Relaxed structures from a DFT study of Be on Ga's site next to C on O's site in Ga2O3 (C2/m); on the Ga site with 4 O at a mean 1.84 Å and the O site with 3 Ga at a mean 1.87 Å

They can include metastable forms, forms that only their symmetry keeps from distorting, and reference structures, such as a clean host or a free molecule. Many lattices were held, and may come from another functional. Learned potentials proposed many of the starting structures, and made any amorphous part.

A supercell with the defect (1 Be, 1 C, 67 Ga and 101 O atoms, net moment 1 μB), relaxed in HSE06:
170
Lattice="-3.3507 -4.5598 -11.2842 -1.3888 -12.1593 5.641 -10.8679 6.0797 -5.6454" pbc="T T T"
Ga -13.518 1.509 -15.276
O -13.067 -4.568 -13.51
O -13.094 -1.542 -13.54
O -13.081 1.518 -13.494
Ga -10.18 -3.055 -12.965
Ga -10.264 -0.086 -12.935
O -9.187 -4.561 -12.666
O -9.191 -1.53 -12.654
Ga -13.44 -0.024 -12.362
Ga -13.389 -6.086 -12.342
Ga -13.404 -3.044 -12.348
O -11.508 -6.086 -11.655
O -5.389 -4.563 -11.654
O -11.517 -3.063 -11.668
O -11.609 -0.139 -11.72
O -13.548 -7.618 -10.912
O -7.442 -6.082 -10.915
O -13.568 -4.569 -10.931
O -7.437 -3.039 -10.926
O -13.596 -1.547 -10.93
C -9.78 1.472 -10.619
Ga -11.691 -10.639 -10.263
Ga -11.674 -4.556 -10.253
Ga -11.679 -1.515 -10.253
Ga -11.667 -7.6 -10.232
Ga -5.556 -6.091 -10.237
Ga -5.546 -3.051 -10.246
Ga -11.725 1.573 -10.225
O -9.762 -7.597 -9.904
O -3.645 -6.089 -9.92
O -9.761 -4.556 -9.913
O -9.759 -1.506 -9.919
Ga -8.773 0.074 -9.688
Ga -8.797 -9.125 -9.598
Ga -8.775 -6.075 -9.606
Ga -8.784 -3.022 -9.627
O -11.981 -12.138 -9.067
O -5.906 -7.616 -9.072
O -12.016 -6.078 -9.086
O -5.897 -4.569 -9.085
O -12.02 -3.035 -9.092
O -5.868 -1.535 -9.083
O -12.019 0.012 -9.094
O -12.074 3.072 -9.076
O -11.958 -9.15 -9.035
O -8.32 -3.035 -7.851
O -8.341 0.011 -7.908
O -8.445 -12.105 -7.818
O -8.485 -9.166 -7.78
O -8.335 -6.097 -7.828
Ga -5.407 -10.648 -7.303
Ga -11.639 -9.039 -7.255
Ga -5.454 -7.612 -7.294
Ga -11.57 -6.045 -7.312
Ga -5.454 -4.565 -7.31
Ga -11.566 -3.025 -7.317
Ga -5.438 -1.516 -7.306
Ga -11.572 0.005 -7.318
Ga -11.567 3.051 -7.321
O -10.569 1.527 -7.103
O -4.431 -12.171 -7.018
O -4.446 -9.121 -7.022
O -10.597 -7.571 -7.002
O -4.472 -6.087 -7.014
O -10.575 -4.539 -7.022
O -4.47 -3.046 -7.011
O -10.582 -1.508 -7.02
O -10.578 4.56 -7.008
Ga -8.646 1.56 -6.818
Ga -8.653 -13.678 -6.686
Ga -8.666 -4.556 -6.689
Ga -2.577 -3.016 -6.702
Ga -8.67 -1.502 -6.715
Ga -8.59 -10.632 -6.562
Ga -8.702 -7.606 -6.616
O -10.814 -10.642 -6.409
O -13.007 -8.973 -6.064
O -6.755 -13.692 -6.026
O -6.741 -10.623 -5.999
O -6.794 -7.616 -5.999
O -12.894 -6.061 -6.005
O -6.779 -4.56 -6.003
O -6.784 -1.509 -6.021
O -6.791 1.539 -6.05
O -8.744 -12.193 -5.29
O -8.83 -6.075 -5.268
O -2.698 -4.553 -5.278
O -8.828 -3.042 -5.283
O -2.725 -1.479 -5.278
O -8.831 0 -5.315
O -8.828 3.045 -5.342
O -8.872 -9.103 -5.167
Ga -6.901 -12.177 -4.58
Ga -13.006 -7.605 -4.597
Ga -6.941 -6.069 -4.589
Ga -6.945 -3.032 -4.599
Ga -6.963 0.007 -4.62
Ga -6.944 3.038 -4.633
Ga -6.971 -9.108 -4.548
O -5.027 -15.209 -4.281
O -5.008 -12.158 -4.293
O -5.04 -9.12 -4.258
O -11.073 -7.722 -4.266
O -5.027 -6.07 -4.268
O -11.151 -4.587 -4.274
O -5.032 -3.03 -4.268
O -11.153 -1.54 -4.272
O -5.053 0.015 -4.272
O -11.156 1.499 -4.32
Ga -4.042 -13.685 -3.997
Ga -4.035 -10.632 -3.981
Be -10.021 -8.903 -3.975
Ga -4.05 -7.601 -3.98
Ga -10.195 -6.139 -3.99
Ga -4.041 -4.549 -3.976
Ga -10.163 -3.067 -3.983
Ga -4.047 -1.502 -3.984
Ga -10.159 -0.017 -4.008
Ga -10.174 3.022 -4.035
O -7.294 1.536 -3.458
O -7.245 -10.658 -3.434
O -7.259 -7.574 -3.417
O -7.275 -4.55 -3.431
O -7.289 -1.511 -3.445
O -9.778 -9.124 -2.4
O -3.616 -13.663 -2.226
O -3.584 -10.641 -2.203
O -3.591 -7.594 -2.201
O -9.709 -6.085 -2.216
O -3.593 -4.555 -2.196
O -9.707 -3.056 -2.205
O -3.598 -1.51 -2.204
O -3.587 1.53 -2.213
Ga -6.805 -10.637 -1.666
Ga -6.804 -7.594 -1.651
Ga -6.82 -4.555 -1.66
Ga -6.822 -1.52 -1.674
O -5.839 -12.16 -1.369
O -5.827 -9.116 -1.362
O -11.953 -4.569 -1.375
O -5.837 -3.036 -1.368
O -5.836 -6.071 -1.343
Ga -10.047 -7.649 -1.158
Ga -3.927 -12.164 -1.033
Ga -3.918 -9.121 -1.047
Ga -3.925 -6.077 -1.038
Ga -10.049 -4.578 -1.045
Ga -3.928 -3.031 -1.043
Ga -3.926 0.006 -1.047
O -2.034 -9.112 -0.367
O -8.176 -7.616 -0.386
O -2.037 -6.079 -0.365
O -8.154 -4.565 -0.352
O -2.037 -3.045 -0.365
O -4.088 -10.632 0.369
O -4.092 -7.596 0.379
O -10.206 -6.073 0.369
O -4.099 -4.565 0.391
Ga -2.194 -10.644 1.044
Ga -2.195 -7.605 1.048
Ga -2.205 -4.568 1.049
O -6.425 -9.114 1.365
O -6.439 -6.082 1.398
Ga -5.438 -10.635 1.654
Ga -5.44 -7.595 1.665
O -2.5 -12.171 2.2
O -2.544 -9.123 2.206
O -2.547 -6.088 2.215
Ga -2.081 -12.161 3.982
Ga -2.064 -9.131 3.973
